First-principles data

VCo3Ni3 (P63/m)
functional: DFT-PBEsol
remark: without LO-TO splitting
maximum zone-center phonon frequency (no LO-TO splitting): 309 1/cm

tetragonal BaAg2In2 (#129)
functional: PET-OMAD-S (machine-learned potential)
remark: without LO-TO splitting
maximum zone-center phonon frequency (no LO-TO splitting): 148 1/cm

cubic MnGa12 (#204)
functional: MACE-MPA-0 (machine-learned potential)
remark: without LO-TO splitting
maximum zone-center phonon frequency (no LO-TO splitting): 158 1/cm

rhombohedral LaYSeS (#160)
functional: DFT-PBEsol
remark: without LO-TO splitting
maximum zone-center phonon frequency (no LO-TO splitting): 296 1/cm

La3Rh2NiSn3 (P-62m)
functional: PET-OMat-S (machine-learned potential)
remark: without LO-TO splitting
maximum zone-center phonon frequency (no LO-TO splitting): 186 1/cm

MoZnInF6 (P312)
functional: MACE-MPA-0 (machine-learned potential)
remark: without LO-TO splitting
maximum zone-center phonon frequency (no LO-TO splitting): 471 1/cm

ScRu4Sn6 (I-42m)
functional: DFT-PBEsol
remark: without LO-TO splitting
maximum zone-center phonon frequency (no LO-TO splitting): 280 1/cm

orthorhombic Zr2InN (#63)
functional: PET-OMAD-S (machine-learned potential)
remark: without LO-TO splitting
maximum zone-center phonon frequency (no LO-TO splitting): 518 1/cm

tetragonal YAg2GaAl (#129)
functional: PET-OMAD-S (machine-learned potential)
remark: without LO-TO splitting
maximum zone-center phonon frequency (no LO-TO splitting): 294 1/cm

Fe4Co3PtNi2 (P4mm)
functional: EAM (force field)
remark: without LO-TO splitting
maximum zone-center phonon frequency (no LO-TO splitting): 288 1/cm

tetragonal Hf2CoN2 (#139)
functional: DFT-r2SCAN
remark: without LO-TO splitting
maximum zone-center phonon frequency (no LO-TO splitting): 664 1/cm

NbRuCo (P63/mmc)
functional: DFT-PBEsol
remark: without LO-TO splitting
maximum zone-center phonon frequency (no LO-TO splitting): 259 1/cm

hexagonal BaZnGa (#194)
functional: DFT-PBEsol
remark: without LO-TO splitting
maximum zone-center phonon frequency (no LO-TO splitting): 184 1/cm

ZrTa2WC4 (R3m)
functional: DFT-PBEsol
remark: without LO-TO splitting
maximum zone-center phonon frequency (no LO-TO splitting): 682 1/cm

tetragonal Ti3WCo2 (#123)
functional: EAM (force field)
remark: without LO-TO splitting
maximum zone-center phonon frequency (no LO-TO splitting): 266 1/cm

tetragonal Nb8Sn (#139)
functional: MACE-MPA-0 (machine-learned potential)
remark: without LO-TO splitting
maximum zone-center phonon frequency (no LO-TO splitting): 207 1/cm

tetragonal Sc4AsSe3 (#139)
functional: PET-OMat-S (machine-learned potential)
remark: without LO-TO splitting
maximum zone-center phonon frequency (no LO-TO splitting): 248 1/cm

tetragonal RuCuAl3 (#107)
functional: MACE-MPA-0 (machine-learned potential)
remark: without LO-TO splitting
maximum zone-center phonon frequency (no LO-TO splitting): 386 1/cm

hexagonal Zr6GeBi2 (#189)
functional: DFT-PBEsol
remark: without LO-TO splitting
maximum zone-center phonon frequency (no LO-TO splitting): 282 1/cm

tetragonal Ru4PdSi5 (#123)
functional: DFT-PBEsol
remark: without LO-TO splitting
maximum zone-center phonon frequency (no LO-TO splitting): 469 1/cm

orthorhombic SrIn2Bi (#59)
functional: PET-OMat-S (machine-learned potential)
remark: without LO-TO splitting
maximum zone-center phonon frequency (no LO-TO splitting): 129 1/cm

orthorhombic Pt4Pd5Zn (#47)
functional: PET-MAD-S 1.6 (machine-learned potential)
remark: without LO-TO splitting
maximum zone-center phonon frequency (no LO-TO splitting): 204 1/cm

V3Mo3Sb2 (R32)
functional: PET-OMAD-S (machine-learned potential)
remark: without LO-TO splitting
maximum zone-center phonon frequency (no LO-TO splitting): 268 1/cm

rhombohedral Ga5N2As2Sb (#160)
functional: DFT-PBEsol
remark: without LO-TO splitting
maximum zone-center phonon frequency (no LO-TO splitting): 601 1/cm